compound  symmetry  case  theory  remark  result  measured
PbCd<sub>3</sub>Se<sub>2</sub>Te<sub>2</sub>  #8  -  DFT (r2SCAN)  -  unit-cell edge length a 16.31 Å; length of lattice vector b 4.480 Å; cell parameter along the c axis 7.679 Å  -
Ta<sub>2</sub>AlC MAX phase (10-10)  -  film 8.0 angstroms in thickness  HSEsol+SOC  -  work function 4.33 eV  -
CsPbBiCl6  P312  -  DFT (r2SCAN)  -  unit-cell edge length a 7.371 Å; cell parameter along the c axis 7.543 Å  -
Ag4Mn3Te8  R-3m  -  DFT (r2SCAN)  -  DOS near E<sub>F</sub> (about ±0.4 eV) 0.491 states/eV per atom; spin polarization P close to the Fermi level 43.80 %; largest atomic spin magnetic moment 4.069 μB  -
Ti2PtPdIn2  P-6m2  Ga substituting for In (next to 3 Pd, 2 Pt and 6 Ti), 1 in 12  DFT (r2SCAN)  -  ΔE<sub>sub</sub> -0.42 eV  -
CaZn<sub>2</sub>AlSi  -  (100)-oriented slab, film thickness ca. 12 Å, Miller indices {100} in the underlying tetragonal lattice, Sr substitution at the outermost Ca positions  HSEsol+SOC  -  DOS near E<sub>F</sub> (about ±0.2 eV) 0.293 states/eV per atom  -
Fe<sub>5</sub>Co<sub>2</sub>Ni  #6  -  DFT (PBEsol)  -  DOS near E<sub>F</sub> (about ±0.4 eV) 1.015 states/eV per atom; spin polarization P close to the Fermi level -39.07 %; largest atomic spin magnetic moment 2.579 μB  -
thortveitite-type In2Ge2O7  C2/m  Pt substituting for Ge, 1 in 6  DFT (LDA)  -  calculated largest energy gap near the Fermi level 0.616 eV; calculated energy gap between occupied and unoccupied states 0.616 eV  undoped In2Ge2O7 (C2/m): band gap = 4.43 eV
Y3Ag2Al7  R-3m  -  DFT (PBEsol)  -  DOS near E<sub>F</sub> (about ±0.4 eV) 0.374 states/eV per atom; Voigt–Reuss–Hill shear modulus 60.97 GPa; modulus of elasticity (Hill average) 149.8 GPa; elastic stiffness coefficient c<sub>11</sub> 170.2 GPa; elastic stiffness coefficient c<sub>12</sub> 44.38 GPa; elastic stiffness coefficient c<sub>13</sub> 54.57 GPa  -
TiPd<sub>3</sub>Zn<sub>2</sub>  #123  neutral vacant titanium site (Va<sub>Ti</sub>), 24-atom cell, chemical potentials of the pure elements  DFT (PBEsol)  -  energy of formation 2.29 eV  -
CdSn<sub>4</sub>Te<sub>5</sub>  #139  neutral cadmium antisite on the tellurium site (Cd<sub>Te</sub>) (next to 4 Cd and 2 Sn), 50-atom cell, chemical potentials of the pure elements  MACE-MPA-0 (machine-learned potential)  -  energy of formation 1.07 eV  -
SnHfNb2S8  P2/m  neutral Nb vacancy (site 1 of 2), 24-atom cell, from the pure elements  r²SCAN+D3(BJ)  doubtful: the cell, or its vacuum, may be too small for this result  energy of formation 4.85 eV  -
Ag<sub>3</sub>Al<sub>5</sub>  #115  palladium replacing silver (Pd<sub>Ag</sub>) (next to 4 Ag and 8 Al), 1 out of 12  PET-OMat-S (machine-learned potential)  -  ΔE<sub>sub</sub> -1.42 eV  -
ordered WGe<sub>0.5</sub>Si<sub>1.5</sub>  #11  antimony replacing germanium (Sb<sub>Ge</sub>), 1 out of 4  PET-OMat-S (machine-learned potential)  -  ΔE<sub>sub</sub> 1.61 eV  -
Ca<sub>2</sub>Ag (101)  #140  film 12.2 angstroms in thickness  hybrid DFT (HSE06)  -  calculated band gap 0.00 eV  -
ordered AlAs<sub>0.8</sub>Sb<sub>0.2</sub>  #8  germanium replacing arsenic (Ge<sub>As</sub>) (site 2 of 2), 1 out of 12  PET-OMat-S (machine-learned potential)  -  ΔE<sub>sub</sub> 1.46 eV  -
ZrAuGe<sub>2</sub>  #129  -  DFT (PBEsol)  -  DOS near E<sub>F</sub> (about ±0.4 eV) 0.441 states/eV per atom  -
kaliochalcite (KH<sub>3</sub>Cu<sub>2</sub>S<sub>2</sub>O<sub>10</sub>)  -  -  WC  -  largest atomic spin magnetic moment 0.604 μB  -
ZrTeSe<sub>4</sub>  #12  neutral vacant zirconium site (Va<sub>Zr</sub>), calculated in a cell of 36 atoms  HSE12  doubtful: the cell, or its vacuum, may be too small for this result  calculated largest energy gap near the Fermi level 0.946 eV; calculated energy gap between occupied and unoccupied states 0.946 eV  -
LaAg<sub>2</sub>Al<sub>2</sub>  #139  -  DFT (r2SCAN)  -  DOS near E<sub>F</sub> (about ±0.4 eV) 0.572 states/eV per atom  -
Ag2ZnSnS3Te  P1  As substituting for S (site 2 of 2), 1 in 15  rev-vdW-DF2  doubtful: it includes the strain energy of another functional's geometry  ΔE<sub>sub</sub> 1.49 eV  -
Ca3MgS3O  Amm2  -  MACE-MPA-0 (machine-learned potential)  -  Debye characteristic temperature from elastic data 430.0 K  -
CdGa2O4  Ama2  F substituting for O (site 1 of 3), 1 in 24  r²SCAN+D3(BJ)  -  ΔE<sub>sub</sub> -0.10 eV  -
Ti<sub>2</sub>Ru (010)  #63  film 19.8 angstroms in thickness  r²SCAN+D3(BJ)-ATM  -  work function 4.42 eV  -
WAs<sub>2</sub> (tungsten diarsenide)  #12  antimony replacing arsenic (Sb<sub>As</sub>) (8-fold site), 1 out of 24  hybrid DFT (HSE06)  -  DOS near E<sub>F</sub> (about ±0.4 eV) 0.292 states/eV per atom  -
Tl<sub>3</sub>GaS<sub>4</sub>  #97  -  DFT (LDA)  doubtful: the cell and its end members may not have kept one structure  enthalpy of mixing ΔH<sub>mix</sub> from the I4/mcm end members TlS and GaS 140.1 meV per atom  -
Cd2InVAs4  I-4  W substituting for V, 1 in 4  PBEsol+DMFT  -  largest long-lived d-shell local moment in the paramagnetic state 0.336 μB; largest instantaneous d-shell magnetic moment 1.858 μB  -
post-perovskite calcium iridate  -  indium replacing iridium (In<sub>Ir</sub>), 1 out of 6  hybrid DFT (HSE06)  -  DOS near E<sub>F</sub> (about ±0.4 eV) 0.230 states/eV per atom  -
SrIrIn<sub>2</sub>  -  (001)-oriented slab, thickness ≈ 8 Å  DFT (PBEsol)  -  calculated band gap 0.00 eV  -
Ba<sub>2</sub>Pt<sub>6</sub>GeAs (11-20)  #166  film 10.0 angstroms in thickness  HISS  -  work function 4.28 eV  -
Sr<sub>2</sub>CoCuP<sub>2</sub> (11-20)  #187  film 5.9 angstroms in thickness  HSE12s  -  electron affinity (EA) 2.85 eV  -
Cs<sub>2</sub>OsO<sub>2</sub>Cl<sub>4</sub> (100)  #139  film 7.2 angstroms in thickness  r²SCAN+rVV10  -  electron affinity (EA) 4.18 eV  -